We ran DFT (r2SCAN) on interstitial He in V5Al2C3 (R-3m) (remark: in a cell of 30 atoms) and found that its He–host binding energy for a single guest atom is -4.08 eV and its relaxation volume of one He interstitial is 7.2 Å3.
When helium in an interstitial position (He_i) in Mo8Ga41 (No. 148) is calculated with DFT (r2SCAN), the He–host binding energy for a single guest atom is -1.11 eV, the relaxation volume of one He interstitial is 7.6 Å3 and the change in total magnetization of the cell upon insertion of one He atom is 0.00 μB.
We ran DFT (r2SCAN) on helium in an interstitial position (He_i) in TaPd6In (No. 123) (remark: in a cell of 16 atoms) and found that its He–host binding energy for a single guest atom is -3.79 eV and its relaxation volume of one He interstitial is 12.9 Å3.
We ran DFT (r2SCAN) on helium in an interstitial position (He_i) in RbIr2Sb2 (No. 139) and found that its He–host binding energy for a single guest atom is -0.65 eV, its relaxation volume of one He interstitial is 9.6 Å3 and its change in total magnetization of the cell upon insertion of one He atom is 0.00 μB.
We ran DFT (r2SCAN) on helium in an interstitial position (He_i) in CaCl2-type platinum dioxide (remark: in a cell of 12 atoms) and found that its He–host binding energy for a single guest atom is -1.50 eV and its relaxation volume of one He interstitial is 2.4 Å3.
We ran DFT (r2SCAN) on helium in an interstitial position (He_i) in ZrMoN (No. 129) and found that its He–host binding energy for a single guest atom is -3.99 eV, its relaxation volume of one He interstitial is 5.0 Å3 and its change in total magnetization of the cell upon insertion of one He atom is 0.00 μB.
When helium in an interstitial position (He_i) in Pt5Te4 (No. 14) is calculated with DFT (r2SCAN), the He–host binding energy for a single guest atom is -1.26 eV, the relaxation volume of one He interstitial is 5.0 Å3 and the change in total magnetization of the cell upon insertion of one He atom is 0.00 μB.
When helium in an interstitial position (He_i) in HfAl4C4 (No. 164) is calculated with DFT (r2SCAN), the He–host binding energy for a single guest atom is -1.87 eV, the relaxation volume of one He interstitial is 3.1 Å3 and the change in total magnetization of the cell upon insertion of one He atom is 0.00 μB.